Calculated properties

Q: What does rev-vdW-DF2 give for solid C6H18AsCl2NSi2 (SMILES C[Si](C)(C)N([As](Cl)Cl)[Si](C)(C)C) (P-1 molecular crystal with 2 formula units in the primitive unit cell)?
A: The mean As-Cl bond length is 2.283 Å, the mean As-N bond length is 1.826 Å, the mean Si-N bond length is 1.791 Å, the mean Si-C bond length is 1.878 Å, the shortest intermolecular As-Cl contact is 3.37 Å and the shortest intermolecular Cl-H contact is 2.69 Å.